DFT results

## HfO2 [Pca21, orthorhombic], complex formed by an Al dopant on a Hf site and a Ta dopant on a Hf site, charge -1, spin 1/2, about C1 symmetry, nucleus: Hf with 7 O at 2.02 to 2.28 Å, 3.42 Å from the atom with the most spin
DD-PBE0 on HSE06 geometries results
remark: the electron may be partly the host's own
net spin on the atom (in its Voronoi cell): 0.007 electrons

## wurtzite ZnO, complex formed by a Cu dopant on a Zn site and a missing O atom, charge 0, spin 1/2, about Cs symmetry, nucleus: Cu with 3 O at 1.91 to 1.95 Å, part of the defect and with the most spin
r²SCAN on HSE06 geometries results
remark: this charge is never the stable one
net spin on the atom (in its Voronoi cell): 0.623 electrons

## 4H-SiC [P63mc], Cl on C's site next to Ti on Si's site, 4H polytype, charge +1, spin 1, on the quasi-cubic site of C and the quasi-cubic site of Si, about Cs symmetry, nucleus: Ti with 4 C at 1.96 to 2.38 Å, 1 Cl at 2.41 Å and 1 Si at 2.63 Å, part of the defect and with the most spin
DFT-HSE06 results
remark: the ground state is unsure
net spin on the atom (in its Voronoi cell): 0.766 electrons
net s spin on the atom (in its PAW sphere): 0.006 electrons
net p spin on the atom (in its PAW sphere): 0.004 electrons
net d spin on the atom (in its PAW sphere): 0.706 electrons

## Si2N2O [Cmc21], F on O's site next to P on Si's site, charge -1, spin 1/2, about C1 symmetry, nucleus: F with 1 Si at 1.59 Å, part of the defect, 3.33 Å from the atom with the most spin
PBEsol on HSE06 geometries results
remark: this charge is never the stable one
net spin on the atom (in its Voronoi cell): 0.000 electrons

## wurtzite AlN [P63mc, hexagonal], complex formed by a Zn dopant on an Al site and a missing N atom, charge +1, spin 1/2, about Cs symmetry, nucleus: Al with 4 N at 1.87 to 1.92 Å, 2.99 Å from the atom with the most spin, mean of 2 alike
r²SCAN on HSE06 geometries results
net spin on the atom (in its Voronoi cell): 0.004 electrons

## wurtzite GaN [P63mc], Li on Ga's site next to Si on Ga's site, charge 0, spin 1/2, about Cs symmetry, nucleus: Si with 4 N at 1.73 to 1.79 Å, part of the defect, 5.13 Å from the atom with the most spin
DD-PBE0 on HSE06 geometries results
net spin on the atom (in its Voronoi cell): 0.000 electrons

## rutile SnO2 [P42/mnm, tetragonal], Au dopant on a Sn site, charge -1, spin 1, about D2h symmetry, nucleus: Sn with 6 O at 2.02 to 2.07 Å, 3.72 Å from the atom with the most spin, mean of 4 alike
DD-PBE0 on HSE06 geometries results
remark: the ground state is unsure
net spin on the atom (in its Voronoi cell): 0.003 electrons

## hexagonal La2O3 [P-3m1], Hf on La's site next to Hf on La's site, charge -1, spin 1/2, about C1 symmetry, nucleus: Hf with 6 O at 2.10 to 2.17 Å, part of the defect, 3.79 Å from the atom with the most spin
r²SCAN on HSE06 geometries results
remark: this charge is never the stable one; the cell is far too small for this state
net spin on the atom (in its Voronoi cell): 0.003 electrons

## HfZrO4 [Pc, monoclinic], Pt dopant on a Hf site, polar orthorhombic phase, Hf and Zr in alternate (001) planes, charge -1, spin 1/2, about C1 symmetry, nucleus: Pt with 5 O at 2.02 to 2.20 Å, part of the defect and with the most spin
DD-PBE0 on HSE06 geometries results
net spin on the atom (in its Voronoi cell): 0.655 electrons

## alpha-quartz GeO2 [P3121, trigonal], complex formed by a N dopant on an O site and an Y dopant on a Ge site, charge 0, spin 1, about C1 symmetry, nucleus: Y with 5 O at 2.04 to 2.84 Å and 1 N at 2.56 Å, part of the defect, 2.56 Å from the atom with the most spin
PBEsol on HSE06 geometries results
net spin on the atom (in its Voronoi cell): -0.005 electrons

## monoclinic ZrO2 [P21/c], La on Zr's site next to Nb on Zr's site, charge -1, spin 1/2, about C1 symmetry, nucleus: La with 7 O at 2.27 to 2.45 Å, part of the defect, 3.37 Å from the atom with the most spin
DFT-HSE06 results
net spin on the atom (in its Voronoi cell): 0.001 electrons
net f spin on the atom (in its PAW sphere): 0.001 electrons

## HfSiO4 [I41/amd], La on Hf's site next to P on Si's site, charge +1, spin 1/2, about C2v symmetry, nucleus: Hf with 8 O at 2.08 to 2.34 Å, 2.15 Å from the atom with the most spin, mean of 2 alike
r²SCAN on HSE06 geometries results
remark: not a gapped ground state in this method
net spin on the atom (in its Voronoi cell): -0.005 electrons

## zincblende SiGe, vanadium interstitial, an ordered alloy, charge 0, spin 1/2, about C3v symmetry, nucleus: Ge with 4 Si at 2.40 to 2.48 Å and 1 V at 2.78 Å, 2.78 Å from the atom with the most spin, mean of 3 alike
r²SCAN on HSE06 geometries results
remark: the ground state is unsure
net spin on the atom (in its Voronoi cell): 0.040 electrons

## c-BN, complex formed by a S dopant on a N site and a missing N atom, charge +1, spin 1/2, about Cs symmetry, nucleus: N with 4 B at 1.55 to 1.58 Å, 3.14 Å from the atom with the most spin, mean of 2 alike
r²SCAN on HSE06 geometries results
remark: a lower, rearranged state exists
net spin on the atom (in its Voronoi cell): 0.017 electrons

## diamond cubic Si, complex formed by a substitutional Zn atom and a Cr interstitial, charge -1, spin 5/2, about C3v symmetry, nucleus: Si with 4 Si at 2.36 Å, 4.59 Å from the atom with the most spin, mean of 3 alike
DD-PBE0 on HSE06 geometries results
net spin on the atom (in its Voronoi cell): 0.011 electrons

## α-quartz SiO2 [P3221, trigonal], complex formed by a Zr dopant on a Si site and a Cu interstitial, charge 0, spin 1/2, about C1 symmetry, nucleus: Zr with 4 O at 1.93 to 2.00 Å and 1 Cu at 2.61 Å, part of the defect, 2.61 Å from the atom with the most spin
DD-PBE0 on HSE06 geometries results
remark: this charge is never the stable one
net spin on the atom (in its Voronoi cell): 0.249 electrons

## zincblende InP, Si dopant on a P site, charge 0, spin 1/2, about Cs symmetry, nucleus: P with 4 In at 2.56 to 2.57 Å, 4.2 Å from the atom with the most spin, mean of 2 alike
DFT-HSE06 results
remark: sensitive to the k-mesh
net spin on the atom (in its Voronoi cell): 0.059 electrons
net s spin on the atom (in its PAW sphere): 0.001 electrons
net p spin on the atom (in its PAW sphere): 0.034 electrons

## diamond (C), complex formed by a substitutional Sn atom and a lattice vacancy, charge 0, spin 1, about D3d symmetry, nucleus: C with 4 C at 1.54 to 1.55 Å, 2.41 Å from the atom with the most spin, mean of 6 alike
r²SCAN on HSE06 geometries results
net spin on the atom (in its Voronoi cell): 0.018 electrons

## cubic Y2O3, complex formed by a Ge dopant on an Y site and a missing O atom, charge 0, spin 1/2, on the Y site with 6 O at a mean 2.28 Å, about C1 symmetry, nucleus: Y with 5 O at 2.16 to 2.35 Å, 3.68 Å from the atom with the most spin
DD-PBE0 on HSE06 geometries results
remark: this charge is never the stable one
net spin on the atom (in its Voronoi cell): 0.058 electrons

## zinc-blende GaP [F-43m], Nb on Ga's site, charge +1, spin 1/2, about D2d symmetry, nucleus: P with 4 Ga at 2.35 to 2.36 Å, 4.55 Å from the atom with the most spin, mean of 4 alike
r²SCAN on HSE06 geometries results
net spin on the atom (in its Voronoi cell): 0.002 electrons

## zincblende GaAs, complex formed by a Ga-on-As antisite defect and a Ga-on-As antisite defect, charge -1, spin 1/2, about C1 symmetry, nucleus: Ga with 3 As at 2.45 to 2.53 Å and 1 Ga at 2.54 Å, 2.54 Å from the atom with the most spin
DD-PBE0 on HSE06 geometries results
remark: sensitive to the k-mesh
net spin on the atom (in its Voronoi cell): 0.039 electrons

## alpha-Ge, complex formed by a substitutional C atom and a substitutional N atom, at the measured lattice, charge 0, spin 1/2, about C3v symmetry, nucleus: Ge with 4 Ge at 2.44 to 2.50 Å, 3.88 Å from the atom with the most spin, mean of 6 alike
r²SCAN on HSE06 geometries results
net spin on the atom (in its Voronoi cell): 0.009 electrons